Calculated properties

crystal	symmetry	theory	remark	net magnetic moment μ [μB per atom]
Pd4K2P3	I-4m2, no. 119	r2SCAN	-	0.0
Co4CuS8	F-43m, no. 216	r2SCAN	-	0.0
SnIn4Se4	Pa-3, no. 205	r2SCAN	-	0.0
ilmenite-type KSbO3	-	r2SCANh	-	0.0
Cu2Ni5Ta	I4/mmm, no. 139	r2SCAN	-	0.0
Sn4Zr8CN3	P-3m1, no. 164	PBEsol	-	0.0
V3O8H	P21/m, no. 11	r2SCAN+rVV10	-	0.0
C2H5N3S2	P21	r2SCAN+rVV10	-	0.0
A15 AuNb3	-	r2SCAN	the magnetic order is undecided	0.2
LiPmTe2	P3m1	HSE06	4f moments left out	0.0
MgHgZn2Se4	I-42m	r2SCAN	-	0.0
YSbTe	Pnma, no. 62	r2SCANh	-	0.0
Y4P3	R-3m, no. 166	rev-vdW-DF2	-	0.0
SnRaO3	R-3m, no. 166	r2SCAN	-	0.0
SnRh7	Fm-3m, no. 225	r2SCAN	-	0.0
ordered Hf0.25Zr0.75O2	I-42m, no. 121	r2SCAN	-	0.0
CuNi2B	C2/m, no. 12	r2SCAN	-	0.0
Sn5Ni5Nb4	I-4, no. 82	r2SCAN	-	0.0
La2SiN3	C2/m, no. 12	r2SCAN	-	0.0
Al3CuY2	Cm, no. 8	r2SCAN	-	0.1
YMgZn2	Fm-3m	r2SCAN	-	0.0
GeSiTe3	P-31m, no. 162	r2SCAN	-	0.0
Nb2Sb4O11	P-1	r2SCAN	-	0.0
FeCaO4	I41/a, no. 88	r2SCAN	-	0.0
BaTeO4	Pbcn, no. 60	r2SCAN	-	0.0
SnPb4Te5	R-3m, no. 166	r2SCAN+rVV10	-	0.0
Mg2IrSn	P63/mmc	r2SCAN	-	0.0
GaZn3AgS5	P1, no. 1	r2SCAN+rVV10	-	0.0
PdYSr	P21/c, no. 14	r2SCAN	-	0.1
W3Fe3C	Fd-3m	r2SCAN	-	1.1
TaZn2	P63/mmc	r2SCAN	-	0.0
Sr2MgAs2	Ibam	r2SCAN+rVV10	-	0.0